Calculated properties

Within r²SCAN+rVV10, the etch step (*O)3Si(CH3) + HF(g) + NH3(g) → (*O)3SiF + CH4(g) + NH3(g) (HF replacing CH3, with NH3 as the proton's relay) on α-cristobalite SiO₂(101) with a surface Si-CH₃ density of 4.9 nm⁻² (1.63 nm² cell) is found to have a highest occupied level of the slab (after the step, with any gaseous product gone, relative to vacuum) of -7.53 eV, a lowest unoccupied level of the slab (after the step, with any gaseous product gone, relative to vacuum) of -0.75 eV and a change in the cell's outward dipole (after the step, with any gaseous product gone, from the surface before the step) of -0.20 e Å.
Within r²SCAN+rVV10, the etch step (*Ge)SiH2(OH) + HCl(g) → *GeH + SiH2Cl(OH)(g) (HCl breaking the last Si-Ge back bond) on Ge(111), with one H on each top Ge atom (1.25 nm² cell) (remark: its k-points omit Γ, so the gap may be too wide) is found to have a highest occupied level of the slab (before the step, relative to vacuum) of -4.84 eV, a lowest unoccupied level of the slab (before the step, relative to vacuum) of -3.36 eV and a highest occupied level of the slab (after the step, with any gaseous product gone, relative to vacuum) of -4.69 eV.
Within r²SCAN+rVV10, the reaction N-GaMe2* + N2H4 → N-GaMe(NHNH2)* + CH4 (co-reactant's ligand exchange; following N-H* + GaMe3 → N-GaMe2* + CH4; the grafted Ga is bonded to one N and one NH2 of the surface) on (0001) surface of β-Si₃N₄ covered with NH₂ (6.0 nm⁻²) and NH (6.0 nm⁻²) (1.50 nm² cell) is found to have a highest occupied level of the slab (before the step, relative to vacuum) of -4.62 eV, a lowest unoccupied level of the slab (before the step, relative to vacuum) of -0.79 eV, a highest occupied level of the slab (after the step, with any gaseous product gone, relative to vacuum) of -4.22 eV and a lowest unoccupied level of the slab (after the step, with any gaseous product gone, relative to vacuum) of -0.69 eV.